Simulation summary

amorphous Ga-Zn oxide (Ga:Zn = 1:1), H atom (neighbours Ga at 1.63 Å (which has 3 O), Zn at 1.97 Å (3 O); nearest O at 2.82 and 2.82 Å) at an O vacancy holding two H (charge 0; as two H on metals; the missing O was bonded to 2 Ga and 1 Zn; nearest metals Ga at 1.8 Å, Zn at 2.0 Å, Zn at 3.0 Å, Zn at 3.1 Å and Ga at 3.2 Å) by HSE06 on r2SCAN geometries (remark: such values missed their lab check, which had only other elements; a learned potential made the glass; includes a lasting rearrangement of the glass) -> ²H QCC (C_Q) 0.070 MHz, asymmetry ηQ of the quadrupole coupling tensor 0.16
reaction cyclo[C(CHCH)CHCHCHCH]* → CHCHCHCHCCHCH* on Ni/Si-terminated NiSi(010) (axes b < a < c) by harmonic transition-state theory on rev-vdW-DF2 (remark: this method missed its lab check on barriers) -> lg(k_fwd/s⁻¹) at 200 °C 1.7, lg(k_fwd/s⁻¹) at 300 °C 3.7, lg(k_fwd/s⁻¹) at 400 °C 5.2, log10(k_rev/s⁻¹) at 300 °C 4.2
amorphous indium gallium zinc oxide with an atomic ratio of In:Ga:Zn = 2:1:2, O atom (bonded to 3 In and 1 Ga; 3.33 Å from the defect) at an O vacancy with one H 2.1 Å away (charge -1; as H on metal; the missing O was bonded to 3 In and 1 Zn; the metals nearest to the vacant site are Zn at 1.7 Å, In at 1.7 Å, In at 2.1 Å, In at 2.6 Å and Zn at 3.6 Å) by HSE06 on r2SCAN geometries (remark: such values missed their lab check; a learned potential made the glass; it may ionize in a larger cell; metals trap two of the electrons, and in HSE06 such forms are almost never as stable as charge +1) -> nuclear quadrupole coupling constant C_Q of ¹⁷O -4.76 MHz
reaction Ti(N(CH3)2)2Cl2* + H* → Ti(N(CH3)2)2Cl* + HCl* on Si/Ti-terminated Ti5Si3(0001) by harmonic transition-state theory on rev-vdW-DF2 (remark: this method missed its lab check on barriers; the program warned about an electronic state; the path's real top is probably higher; probably too high; only an estimate, as no saddle converged) -> log10 of the forward rate constant in site⁻¹ s⁻¹ at 200 °C and unit coverages -14.5, log10 of the forward rate constant in site⁻¹ s⁻¹ at 300 °C and unit coverages -9.1, log10 of the forward rate constant in site⁻¹ s⁻¹ at 400 °C and unit coverages -5.3, log10 of the reverse reaction rate per site in s⁻¹ at unit coverages and 300 °C 9.0
inward diffusion of B at the stepped Rh(211) surface, 1.4 B atoms/nm², from its most stable site on the surface to that up to 2.15 Å deep by r2SCAN+rVV10 + harmonic transition-state theory on rescaled rev-vdW-DF2 geometries and vibrations (remark: not checked against measurements; the slab may have a lower magnetic state) -> log₁₀(k/s⁻¹) at 200 °C 0.2, log₁₀(k/s⁻¹) at 300 °C 2.5, log₁₀(k/s⁻¹) at 400 °C 4.0
HfZrO4 [P21], Cr_i defect, atomically ordered alloy, growth limit most favourable to defect formation, chromium chemical potential of 0 eV measured from the element by r2SCAN with HSE06 band edges (remark: a lower state may be missing; an unsure finite-size correction; not checked against measurements) -> defect formation energy of the +5 charge state for EF at the valence band edge -8.78 eV, defect formation energy of the +4 charge state for EF at the valence band edge -8.05 eV
WF6 + H2O reaction WF6(g) + 3 H2O(g) → W(s) + 3/2 O2(g) + 6 HF(g) by optB88-vdW//rev-vdW-DF2 (remark: this method missed its lab check, putting depositions too far uphill) -> ΔEel for the reaction 10.39 eV, ΔrG at 200 °C, pi = 1 bar for every gas 7.87 eV, ΔrG at 300 °C, pi = 1 bar for every gas 7.39 eV, ΔrG at 400 °C, pi = 1 bar for every gas 6.91 eV
a-In-Ga-O (cation ratio In:Ga = 1:5), O atom (neighbours Ga at 1.86 Å (which has 4 O), Ga at 1.90 Å (5 O), Ga at 1.90 Å (5 O)), quenched structure 6, no defects by LAK ΔSCF on r2SCAN geometries (remark: not checked against measurements; a learned potential made the glass) -> O 1s core-level binding energy shift relative to the O average in the defect-free film 0.04 eV
the gas-phase oxidative addition Pt(acac)2 + N2H4 → Pt(acac)2(NH2)2, acac: acetylacetonate by ωB97X-D3(BJ) -> N–N distance of the broken bond in the product 2.91 angstrom, Mayer bond order between the formerly bonded N atoms in the product 0.00, r_Pt–N (new bond, product geometry) 1.98 angstrom, Mayer bond order of the new Pt-N bond in the product 1.00, q_Hirshfeld(Pt) in the product 0.69 e
CH2CH2I on the (111) surface of iridium precovered with 4.8 iodine atoms per nm², lateral cell area: 1.03 nm² by RPBE//rev-vdW-DF2 (remark: the same calculation in rev-vdW-DF2 missed its lab check on clean surfaces) -> E_f [CH4(g)/HI(g)/H2(g) reference] 2.88 eV, ΔE_ads relative to the clean surface (positive = weaker adsorption) 1.09 eV
alpha-Al2O3 [R-3c], Be_Al defect, M_tot = 3 μ_B at q = +2, M_tot = 2 μ_B at q = +1 by r²SCAN (remark: the spin is unsure; one charge would lose its carrier to a band; such values missed their lab check) -> energy of the effective phonon mode at charge +2, 1D configuration coordinate for the +2/+1 transition 46 meV, Franck–Condon energy EFC in final charge state +1, from the ground-state geometry of initial charge state +2 0.64 eV, Huang–Rhys factor in charge state +1, starting from the geometry of charge state +2 8.8, energy of the effective phonon mode at charge +1, 1D configuration coordinate for the +2/+1 transition 47 meV, emission FWHM at 0 K for electron capture in charge state +2 0.54 eV
4H-SiC, vanadium-on-silicon substitution next to a chlorine-on-carbon substitution, on the quasi-cubic site of C and the quasi-cubic site of Si, net spin 2 μB at charge +2 and 3 μB at charge +1 by HSE (remark: the spin is unsure; from an extrapolated curve; such barriers missed their lab check, and real ones can be far lower) -> hole capture barrier Eb (classical, CCD, initial charge state q = +1) 1.30 eV
polar orthorhombic (Pca21) HfO2 with Er on 6.25% of the cation sites and compensating vacancies on 1.56% of the O sites, (001) film at -2% biaxial strain, one quasi-random Hf30Er2O63 cell, uniform polarization reversal through the tetragonal structure by LDA (remark: not checked against measurements) -> polarization reversal barrier 54.7 meV per formula unit, energy of the switched state relative to the initial state, with the dopant sites unchanged 16.7 meV per formula unit, Ps = ΔP/2 along the c axis 56.6 μC/cm2
V_O near the orthorhombic HfO2(100)/amorphous SiO2 interface, 4.5 Å into the orthorhombic HfO2 from interface 2, at a site bonded to 3 Hf, Fermi level at the VBM of orthorhombic HfO2, against O2 molecules by HISS (remark: one site in one model; not checked against measurements) -> formation energy of the +2 charge state -1.80 eV, formation energy of the +1 charge state 2.34 eV, formation energy of the 0 charge state 7.05 eV, formation energy of the -1 charge state 13.15 eV, formation energy of the -2 charge state 19.29 eV
bare InAs(110) surface, etch step SF4(g) → 2 F (each on 1 In) + SF2 (on 1 As) (SF4 breaking its S-F bond), A = 1.57 nm² per surface cell by transition-state theory on rev-vdW-DF2//r2SCAN+rVV10 (remark: not checked against measurements; the saddle may be that of another motion) -> lg(r/s⁻¹) per free surface site at 600 °C, starting from the gas at a pressure of 1 Torr 4.2, log10 of the barrier-crossing rate constant in s⁻¹ from the initial state, 25 °C 11.3, log10 of the barrier-crossing rate constant in s⁻¹ from the initial state, 250 °C 11.7, log10 of the barrier-crossing rate constant in s⁻¹ from the initial state, 600 °C 12.0
near-interface oxygen vacancy in the Al2O3/In-terminated InP(001) stack, 0.1 Å into the amorphous Al2O3 from interface 1, the upper cation-terminated (001) face of InP against Al2O3, at a site bonded to 1 Al + 2 In by HSE (remark: one site in one model) -> net spin moment, q = -2 0.00 Bohr magnetons, d_min(Al-In) across the vacancy, q = -2 2.68 angstrom
aqueous-phase silicon–nitrogen bond hydrolysis assisted by NH3 in silicon nitride modeled as the Si(NHSiH3)(NH2)2-NH2 cluster, 3 added explicit waters, c(etchant) = 1 mol/L, along the associative path by LC-ωPBE-D3(BJ)/SMD//B3LYP-D4 (remark: this method missed its lab check; ωB97M-V's Si-N barriers are far below those from measured etch rates) -> effective activation Gibbs energy at 25 °C (maximum rise above the lowest preceding minimum, reactants included) 65.1 kJ/mol, log10(k_Eyring/s⁻¹) per bond at 25 °C with 1 mol/L etchant 1.4
subsurface interstitial F under the Mo(110) surface, the most weakly bound atom of an adsorbed layer of 10.7 F atoms/nm² (6 per cell), with the others left on the surface, most stable site 2.15 to 4.3 Å deep by BEEF-vdW on rescaled rev-vdW-DF2 geometries (remark: the same calculation in rev-vdW-DF2 missed its lab check on pure metals) -> relative energy (on-surface fluorine taken as zero) 4.63 eV
reaction Co(iPr-amd)2* → Co(CH3CH(CH3)NC(CH3)NC(CH3)CH3)(iPr-amd)* + H* on Co/Si-terminated CoSi(100) precovered with 20.5 Co per nm², 1.56 nm² cell, iPr-amd: N,N'-diisopropylacetamidinate by rev-vdW-DF2 (remark: this method missed its lab check on clean surfaces' barriers) -> barrier height from the adsorbed reactant to the transition state 0.75 eV, ETS relative to the gas-phase reactant -4.22 eV, change in transition-state energy from the clean surface, with both energies relative to the gas -0.65 eV
fluorinated monoclinic HfO2(-111) with 18.3 × 10¹⁴ F atoms/cm², one impact of a neutral 25 eV Ar atom, 55° from the surface normal, b = 1.85 Å from F (1.2 Å above the top) and b = 0.91 Å from F (0.9 Å above the top), T_slab = 0 K, depth below the uppermost host atom, negative above by r2SCAN molecular dynamics (remark: one trajectory, not a mean) -> distance of the incident particle from the nearest target atom 1.2 fs into the simulation 3.28 angstrom, distance of the incident particle from the nearest target atom 7.1 fs into the simulation 2.97 angstrom, distance of the incident particle from the nearest target atom 13 fs into the simulation 2.78 angstrom, distance of the incident particle from the nearest target atom 18.9 fs into the simulation 2.74 angstrom, distance of the incident particle from the nearest target atom 24.8 fs into the simulation 2.55 angstrom, distance of the incident particle from the nearest target atom 30.8 fs into the simulation 2.19 angstrom
Si–O scission in Si(OH)3-OH by HF(aq), 6 added explicit waters, c(etchant) = 1 mol/L, along the associative path by PBE0-D3(BJ)/SMD//B3LYP-D4 (remark: this method missed its lab check) -> ΔG of the reactant complex vs. separated reactants (25 °C) 10.6 kJ/mol, G_rel of the 1st TS (forming Si–F bond, 25 °C, zero at separated reactants) 57.6 kJ/mol, G(first intermediate, adduct) − G(separated reactants) at 25 °C 38.6 kJ/mol, ΔG(separated reactants → adduct Int2) at 25 °C 24.5 kJ/mol, Gibbs free energy of TS3 (Si-O bond cleavage) relative to the separated reactants at 25 °C 32.5 kJ/mol, free energy of the product complex with respect to the isolated reactants at 25 °C -5.3 kJ/mol
AlAs, (Be_Al + Be_Al) complex, ground-state structure at each charge state q by HSEsol (remark: not checked against measurements) -> charge-state -1 relaxation volume, Fermi level pinned to the valence band edge -21.2 Å^3, V_rel (q = -1, EF = CBM) -18.0 Å^3, lowest (most negative or least positive) strain derivative of the formation energy among defect orientations, (001) biaxial tension, charge state -1, Fermi level at the valence band maximum 97 meV/%, (dE_f/dε_∥)_max over orientations, (001) biaxial strain, tension positive, q = -1, EF = E_VBM 122 meV/%, rate of change of the formation energy with uniaxial-stress tensile strain along [110], q = -1, Fermi energy at the valence band edge, lowest value over orientations 32 meV/%, strain coefficient of the formation energy (tension positive) for uniaxial loading along [110] with free lateral relaxation, most positive over orientations, charge -1, Fermi level at EV 85 meV/%
gaseous W(CO)3, name: tricarbonyltungsten by binary-encounter-Bethe (BEB) theory on G0W0 levels//ωB97X-D3(BJ) (remark: not checked against measurements) -> k_ion (Maxwellian electrons, kBT = 2 eV) 1.1e-15 m³/s, k_ion (Maxwellian electrons, kBT = 3 eV) 6e-15 m³/s, k_ion (Maxwellian electrons, kBT = 5 eV) 2.9e-14 m³/s, k_ion (Maxwellian electrons, kBT = 10 eV) 1.2e-13 m³/s
tetragonal ZrSiO4 [I41/amd], (H_i + Al_Si) complex, charge -1, spin 1/2, about C1 symmetry, nucleus: Si with 4 O at 1.62 to 1.63 Å, 2.98 Å from the atom with the most spin by HSE (remark: this charge is never the stable one; the isotropic part lacks core polarization) -> smallest-magnitude principal value of the ²⁹Si hyperfine tensor -0.72 MHz, ²⁹Si hyperfine parameter A2 (principal values ordered by magnitude) -0.79 MHz, largest-magnitude principal component of A(²⁹Si) -2.04 MHz
amorphous-phase Zr2Al2O7, one Ne atom, at one cell's bottleneck, in a ring of 3 Al, 2 Zr and 5 O atoms, centred 1.2 Å from the nearest atom of the undisturbed glass, closest contact Ne to O 2.11 Å by r2SCAN+rVV10 (remark: not checked against measurements; a learned potential made the glass; bonds of the glass change; counted from a lower form of the glass) -> permeation activation energy EP (maximum along the most favorable pathway through the glass, measured from the free gas) 2.84 eV, percolation barrier for diffusion through the glass, measured from the deepest site 2.60 eV, zero-point energy correction to the permeation barrier 0.05 eV
β-Ga2O3 [C2/m], Be_Ga defect, charge +1, spin 1, on the Ga site with 4 O at a mean 1.84 Å, about C1 symmetry, nucleus: Ga with 4 O at 1.81 to 1.93 Å, 3.37 Å from the atom with the most spin by PBEsol on HSE06 geometries (remark: a lower, rearranged state exists; the isotropic part lacks core polarization) -> A_iso(⁶⁹Ga) -29.3 MHz, dipolar hyperfine coupling T(⁶⁹Ga) (A∥ = A_iso + 2T) -0.47 MHz
Mg dopant at the fcc-Cu Σ27[1-10](115) STGB, 1.00 nm² per solute atom by GGA-PBEsol (remark: only its sign in r2SCAN was checked against measurements) -> effect of solute on work of separation, per solute atom, Rice-Wang (positive = cohesion-enhancing, negative = embrittling), ground-state solute site on either fracture surface -0.36 eV
bare MgO(100), surface Mg atom (bonded to 5 O, and to F of the adsorbate; level with the adsorbate-free surface's top heavy atom) beside intact adsorbed XeF2, coverage 0.71 per nm² by r2SCAN+rVV10 (remark: at best metastable, as a reacted form is lower) -> shortest Mg–O bond 2.10 angstrom, distance from Mg to its farthest bonded O neighbor 2.15 angstrom, distance from surface Mg to the bonded F atom of the adsorbate 2.13 angstrom
amorphous indium gallium zinc oxide with an atomic ratio of In:Ga:Zn = 2:3:1, O atom (bonded to 1 In and 2 Ga; 2.60 Å from the defect) at an O vacancy (charge +2; the missing O was bonded to 3 In and 1 Ga; nearest metals In at 2.4 Å, In at 2.4 Å, In at 2.5 Å, Ga at 2.6 Å and Ga at 2.6 Å) by LAK on r2SCAN geometries (remark: such values missed their lab check; a learned potential made the glass; includes a lasting rearrangement of the glass) -> nuclear quadrupole coupling constant C_Q of ¹⁷O 5.30 MHz
β-Si3N4(0001) terminated with 6.0 OH and 6.0 NH groups per nm², reaction O-H* + InMe3 → O-InMe2* + CH4 (first ligand exchange), lateral cell size 1.50 nm² by transition-state theory on HSE06-D3(BJ)//r2SCAN+rVV10 (remark: r2SCAN+rVV10 missed its lab check on barriers) -> decadic logarithm of the unimolecular rate constant (s⁻¹) for reaction of the adsorbed complex at 300 °C 8.6, decadic logarithm of the unimolecular rate constant (s⁻¹) for reaction of the adsorbed complex at 400 °C 9.3
single Cu atom adsorbed on a pseudomorphic Ni bilayer on Ru(0001) by r2SCAN+rVV10 (remark: not checked against measurements; a lower route may have been missed; a lower site may have been missed; the adatom is metastable, as it's lower once it enters or rearranges the surface; it's partly embedded in the top layer; the added element's arrangement is assumed) -> Ed (hopping, easiest direction) 0.194 eV, surface exchange barrier 0.190 eV
a free-standing (0001) film of 7 cation layers cut from wurtzite (P63mc) GaN, 2×2 cell, with 3 × (OH⁻ added on the positive face and H⁺ added on the negative face), doped with 1 Al for Ga per 35 Å² cell, dopants in the outermost cation layer at the polarization's negative face by r2SCAN+rVV10 (remark: not checked against measurements) -> average effective coordination number (ECN) of aluminum atoms 3.9, average length of the bonds formed by aluminum 1.885 angstrom, average Bader charge on the aluminum atoms 2.42 e, average change in bond vectors far from the dopants 0.00 angstrom